Compound & Space group & System & Theory & Result \\
\hline
CdGaSbS & R3m & neutral S vacancy, S-rich & r2SCAN+rVV10 & unrelaxed formation energy 3.74 eV; change of net moment 0.0 μB \\
La3CuO6 & P2/m, No. 10 & neutral O vacancy defect (VO), Wyckoff position 2j (0.5, 0.25, 0), O-rich limit & r2SCAN & unrelaxed formation energy 4.55 eV \\